DFT results

crystal & symmetry & case & functional & remark & result & measured \\
\hline
tetragonal ordered Mg0.5Zn0.5Te & P-4m2 & +0.5% biaxial strain in the (100) plane & HSE & - & computed band gap 2.4 eV & - \\
monoclinic CdGe2ZnO4 & Pm & - & HSE & - & mean distance from Ge to its 3 nearest neighbours 1.883 Å & - \\
rhombohedral Sc2InAlN4 & R-3m & +0.75% biaxial strain in the (0001) plane & r²SCAN & - & lowest optical phonon at the zone centre (negative if imaginary) 119.5 cm⁻¹; mean lattice thermal conductivity at 300 K 7.652 W/(m K); lattice thermal conductivity across the c axis at 300 K 8.711 W/(m K); lattice thermal conductivity along the c axis at 300 K 5.534 W/(m K); mean lattice thermal conductivity at 300 K with a single isotope of each element 7.657 W/(m K) & - \\
rhombohedral MgSc2SnO6 & R3 & at 8 GPa & HSE & - & computed smallest direct gap 5.900 eV & - \\
hexagonal Fe3GaZn2 & P6/mmm & - & HSE & not the ground state & volume 16 Å³/atom & - \\
tetragonal Hf5Ta3V4 & I4mm & - & optB88-vdW & doubtful: it includes the strain energy of another functional's geometry & energy of mixing from Ta2V and Hf2V in the P4/nmm structure 27.18 meV/atom & - \\
tetragonal Ti3Co2Ga & P4/mmm & - & MACE-MPA-0 (machine-learned potential) & without LO-TO splitting & top optical phonon 281 cm-1 & - \\
trigonal Co2GaGe2 & P-3m1 & - & vdW-DF-cx & - & density of states within about 0.2 eV of the Fermi level 0.331 states/eV per atom & - \\
hexagonal LaNi2Ga & P63/mmc & - & DFT-LDA & - & energy of formation -0.5 eV/atom & - \\
Hf4S5Te3 & P3m1 & - & DFT-LDA & - & volume 24 Å³/atom & - \\
tetragonal Cu2VS4 & P-42m & +2.4% biaxial strain in the (001) plane, other dimensions held & r2SCAN+D3(BJ) & - & density of states within about 0.2 eV of the Fermi level 0.792 states/eV per atom; energy relative to the unstrained cell 8.527 meV/atom; mean in-plane stress, positive in tension 2.586 GPa & - \\
rock-salt quicklime & - & +1.5% uniaxial strain along [110] & r²SCAN & - & density 3.321 g/cm³; mean distance to the nearest neighbour 2.398 Å; shortest distance from Ca to its first shell of neighbours 2.398 Å; longest distance from Ca to its first shell of neighbours 2.418 Å; mean transverse strain -0.325 % & unstrained CaO (rock salt, Fm-3m): density = 3.3453 g/cm³ (299 K, X-ray density) \\
MnP-type NiSi & Pnma & - & r²SCAN & - & electron-phonon coupling constant λ 0.220; electrons' mean free path at 300 K 14.83 nm & - \\
hexagonal Ti2As & P-62m & - & optB88-vdW & - & volume 16 Å³/atom & - \\
hexagonal Hf4GaAlN2 & P-6m2 & on the lattice of Ti4GaAlN2 & GGA-PBEsol & - & density of states within about 0.2 eV of the Fermi level 0.292 states/eV per atom & - \\
tetragonal MgIn2GeN4 & I-42m & - & PET-OMAD-S (machine-learned potential) & without LO-TO splitting & top optical phonon 667 cm-1 & - \\
monoclinic NiFe5 & P2/m & - & BEEF-vdW & doubtful: it includes the strain energy of another functional's geometry & energy of formation 0.1 eV/atom & - \\
PdPt2Bi2 & R-3m & -1% biaxial strain in the (0001) plane & SevenNet-0 (machine-learned potential) & without LO-TO splitting & top optical phonon 132 cm-1 & - \\
rhombohedral TiSHI & R3m & - & PET-OMat-S+D3(BJ) (machine-learned potential) & - & shear modulus (Hill average) 31.96 GPa; Young's modulus (Hill average) 80.61 GPa; elastic constant C11 173.1 GPa; elastic constant C12 45.65 GPa; elastic constant C13 12.95 GPa; elastic constant C33 73.25 GPa & - \\
rhombohedral BiInSb2Se6 & R3m & - & rVV10 & - & lowest optical phonon at the zone centre (negative if imaginary) 19.75 cm⁻¹ & - \\
Hf2TiSe4S2 & C2/m & - & rVV10 & - & energy of formation -1.3 eV/atom & - \\
cubic CdO (cadmium oxide) & Fm-3m & - & PBEsol+D3(BJ) & - & computed band gap 0.0 eV & band gap = 0.84 eV (rocksalt, 300 K, indirect) \\
orthorhombic HfW2Si6 & C222 & - & vdW-DF-C09 & doubtful: the average over energy may be far from the value at the Fermi level itself, and can even change the other way & density of states within about 0.2 eV of the Fermi level 0.266 states/eV per atom & - \\
rhombohedral ordered KBr0.5I0.5 & R-3m & - & BEEF-vdW & - & computed smallest direct gap 3.821 eV & - \\
hexagonal ScCuSi & P63/mmc & - & DFT-LDA & - & density of states within about 0.2 eV of the Fermi level 0.473 states/eV per atom & - \\
cubic Li3SbS4 (lithium thioantimonate) & P-43m & - & DFT-LDA & doubtful & mean electronic relative permittivity 4.639; long-wavelength refractive index (mean over directions) 2.154 & - \\
orthorhombic MgZn2Te3 & Pmn21 & - & DD-PBE0 & - & computed smallest direct gap 2.418 eV & - \\
white tin (tin) & - & +1% biaxial strain in the (110) plane & PET-OMAD-S (machine-learned potential) & - & energy relative to the unstrained cell 1.444 meV/atom; mean in-plane stress, positive in tension 0.848 GPa & - \\
ferroelectric lithium tantalate & R3c & at 5 GPa & r²SCAN & - & lowest optical phonon at the zone centre (negative if imaginary) 150.4 cm⁻¹; mean lattice thermal conductivity at 300 K 9.240 W/(m K); lattice thermal conductivity across the c axis at 300 K 8.206 W/(m K); lattice thermal conductivity along the c axis at 300 K 11.31 W/(m K); mean lattice thermal conductivity at 300 K with a single isotope of each element 9.260 W/(m K) & LiTaO3 (R3c) at ambient pressure: thermal conductivity = 4.4 W/(m K) (298 K); LiTaO3 (trigonal, R3c) at ambient pressure: thermal conductivity = 4.4 W/(m K) \\
orthorhombic ordered Hf1.5Ti0.5Ge & Fmm2 & - & r²SCAN & - & density 10.90 g/cm³; mean distance to the nearest neighbour 2.728 Å; lattice constant a 5.232 Å; lattice constant b 9.159 Å; lattice constant c 9.265 Å; mean distance from Hf to its 15 nearest neighbours 3.165 Å & - \\
rhombohedral In2Al3As3P2 & R3m & - & HSE & - & computed band gap 2.2 eV & - \\
cubic K2TaRuO6 & Fm-3m & - & SevenNet-0 (machine-learned potential) & not the ground state & shear modulus (Hill average) 94.26 GPa; Young's modulus (Hill average) 239.7 GPa; elastic constant C11 333.4 GPa; elastic constant C12 95.20 GPa; elastic constant C44 80.57 GPa; Poisson's ratio (Hill average) 0.271 & - \\